Simulation summary

Calculations on ZrSb2 in Pnnm with r²SCAN yield an absorption of a small sphere in water (400 to 700 nm) of 10 μm²/μm³ and an absorption of a small sphere in water (700 to 1350 nm) of 4.0 μm²/μm³. Calculations on Sr3Pt8In in R3m with r²SCAN yield an absorption of a small sphere in water (400 to 700 nm) of 16 μm²/μm³ and an absorption of a small sphere in water (700 to 1350 nm) of 4.7 μm²/μm³.